Calculated properties

| compound | symmetry | system | experimental value | method | remark | result |
|---|---|---|---|---|---|---|
| FeSb (iron monoantimonide) | P63/mmc | magnetic moments reversed on every other (0001) plane | FeSb (hexagonal, P63/mmc): c = 5.13 Å (X-ray diffraction) | DFT-PBEsol | doubtful | lattice constant c 4.929 Å |
| SnSi3 | P-3m1 | -1.5% biaxial strain in the (10-10) plane | - | DFT-PBEsol | - | lattice constant c 13.14 Å; density 3.698 g/cm^3; average nearest-neighbor distance 2.395 Å; d_min(Si–first shell) 2.335 Å; maximum first-shell Si–neighbour separation r_max 2.569 Å; relative change in the (10-10) interplanar spacing 0.920 % |
| ordered Cd0.2Hg0.8Te | I-4m2 | (100)-plane biaxial strain: +1.5% | - | DFT-PBE | - | lattice constant c 33.54 Å; density 6.890 g/cm^3; average nearest-neighbor distance 2.890 Å; d_min(Cd–first shell) 2.881 Å; maximum first-shell Cd–neighbour separation r_max 2.896 Å; relative change in the (100) interplanar spacing -1.227 % |
| Au2BiScO4 | P-3m1 | - | - | DFT-r2SCAN | doubtful | lattice constant c 12.46 Å |